First-principles data

Within r2SCAN, tin substituting for zinc near the interface of amorphous Al₂O₃ on amorphous InGaZn₄O₇ (1.4 Å deep in the a-InGaZn₄O₇ layer measured from interface 2, bonded to 4 O) (remark: one site in one model; one charge is only metastable; the glass itself may hold the carrier; includes a wider rearrangement of the stack; not converged with the cell's size; the same calculation in HSE06 missed its lab check) is found to have a (+2/+1) charge transition level above the VBM of amorphous InGaZn₄O₇ of 1.54 eV.

Within HSE06, interstitial C near the interface of amorphous HfO2 on amorphous InGaZn4O7 (1.1 Å into the amorphous InGaZn4O7 from interface 2, bonded to 3 O at charge +4, bonded to 1 In + 2 O at charge 0) (remark: one site in one model; a metastable level; the glass itself may hold the carrier; includes a wider rearrangement of the stack; the defect moves or rebonds away from this site; not converged with the cell's size; this method missed its lab check) is found to have a (+1/0) charge transition level above the VBM of amorphous InGaZn₄O₇ of 2.02 eV, a thermodynamic transition level (+1/0), energy below the conduction band minimum of amorphous InGaZn₄O₇ of 0.46 eV, a (+1/0) charge transition level above the VBM of amorphous HfO₂ of 2.04 eV and a thermodynamic transition level (+1/0), energy below the conduction band minimum of amorphous HfO₂ of 3.52 eV.